Calculated properties

compound & space group & system & theory & remark & result \\
\hline
low-cristobalite SiO2 (101) facet terminated by single silanols at 4.9/nm² & - & Ir atom (in a molecule with no bond to the surface; bonded to 9 C) of intact adsorbed (1,5-cyclooctadiene)(ethylcyclopentadienyl)iridium, adsorption density 0.61 nm⁻² & HSE06 ΔSCF on r2SCAN+rVV10 geometries & not checked against measurements; less sure for a transition metal in a compound & core-level Ir 4f7/2 binding-energy shift (relative to Ir bonded to 9 C in gaseous Ir(EtCp)(cod)) 0.25 eV \\
NiAl & Pm-3m & randomly placed Ga atoms on Al sites, 25.0 per 100 lattice sites, or 50% of the Al sites & PBEsol & - & N(EF) 0.39 states/(eV atom) \\
gas-phase TS for protolytic formation of GeCl3N(CH3)2 from GeCl4 and HN(CH3)2 with release of HCl & - & S = 0 pathway & ωB97X-D3(BJ) & - & absolute frequency of the imaginary mode 92 cm⁻¹; sum of Hirshfeld charges on the atoms of the first reactant -0.30 e \\
surface reaction SiH3Cl(ads) → SiH2Cl(ads) + H(ads) on ScSi(010) with mixed Sc/Si termination (c < a < b) & - & - & RPBE//rev-vdW-DF2 & not checked against measurements & energy change of the surface reaction, each species adsorbed on its own -0.47 eV \\
Ag_6 adsorbed on pristine CoSi2(111) with an outermost Si-Co-Si trilayer & - & energetically best arrangement flat on the substrate & r2SCAN+rVV10 & - & minimum intra-cluster Ag-Ag bond length 2.80 Å; closest contact with a surface Si atom 2.55 Å; overall charge state of the cluster from Bader charge analysis -0.03 e; Hirshfeld net spin population N↑ − N↓ of the cluster 0.0 Bohr magnetons; adhesion energy relative to the free cluster frozen in its supported geometry (positive = bound) 11.50 eV \\
aqueous conversion of [Ce(C5H7O2)2(H2O)4]⁺ (square antiprismatic, doublet, ligand bound by 4 carbonyl O) to [Ce(C5H7O2)2(H2O)3]⁺ (capped octahedral, doublet, ligand bound by 4 carbonyl O) & - & balanced by liquid water; ligand, in any protonation state: acetylacetonate & r2SCAN-D4/SMD//B3LYP-D4 with no outer waters & not checked against measurements; Ce's f orbital was held fixed, which can move it by several kJ/mol & standard ΔG at 25 °C 5.5 kJ mol⁻¹ \\
the reaction Ni(EtCp)2(g) + 14 HCOOH(g) → Ni(s) + 28 CO(g) + 23 H2(g) & - & - & r2SCAN+rVV10//rev-vdW-DF2 & this method missed its lab check, putting depositions too far uphill & reaction energy (electronic) 37.80 eV; reaction Gibbs energy at 200 °C with all gaseous species at partial pressures of 1 bar 8.10 eV; reaction Gibbs energy at 300 °C with all gaseous species at partial pressures of 1 bar 3.16 eV; reaction Gibbs energy at 400 °C with all gaseous species at partial pressures of 1 bar -1.81 eV \\
the gas-phase oxidative addition Rh(Me-amd)(CO)2 + HI → RhH(Me-amd)I(CO)2 & - & Me-amd: N,N'-dimethylacetamidinate & PBE0-D3(BJ)//ωB97X-D3(BJ) & the same calculation in ωB97M-V missed its lab check on activation energies & enthalpy of the singlet transition state relative to the separated reactants at 298 K -0.5 kJ mol⁻¹ \\
amorphous In-Ga-Zn-O (In:Ga:Zn = 3:1:1) & - & O atom (bonded to 2 In and 2 Ga; 2.81 Å from the defect) at an O vacancy (charge 0; the missing O was bonded to 1 In and 2 Ga; nearest metals In at 1.4 Å, Ga at 1.8 Å, Ga at 2.3 Å, In at 3.5 Å and In at 3.5 Å) & r2SCAN & not checked against measurements; a learned potential made the glass; it may ionize in a larger cell; with the core hole its sign may differ & initial-state O 1s core-level binding energy shift relative to the O average in the defect-free film 0.48 eV; O 1s binding energy shift in the initial-state approximation, relative to the same atom without the defect 0.14 eV \\
CoCp2 adsorbed on Co(0001) & - & - & RPBE//rev-vdW-DF2 & the same calculation in rev-vdW-DF2 missed its lab check & chemisorption or physisorption energy (negative if bound) -0.11 eV \\
gallium nitride & - & complex formed by a Cd substitutional on Ga and a Zn substitutional on Ga, μ_tot(q = -1) = 1 μB, μ_tot(q = -2) = 0 μB, q = -2 in a metastable atomic configuration & HSE06 & the pair isn't bound at some charges; such values missed their lab check & spectral width of the emission at T = 0 K (e⁻ capture, initial q = -1) 0.38 eV; free-to-bound emission linewidth at 0 K (hole capture in charge state -2) 0.33 eV \\
reaction Si2H6* → 2 SiH3* on Si-terminated tetragonal MoSi2(112) precovered with 3.6 (Cp) per nm² & - & surface cell area 1.65 nm² & harmonic transition-state theory on optB88-vdW//rev-vdW-DF2 & the same calculation in rev-vdW-DF2 missed its lab check on clean surfaces' barriers; the layer rearranges into a higher form than its reference, and a lower one may exist; the barrier may be too high, as the path starts above the reactants' lowest state; the search may have missed a lower arrangement of the layer & lg(k_rev/s⁻¹) at 300 °C, site-normalised, unit coverages -0.6 \\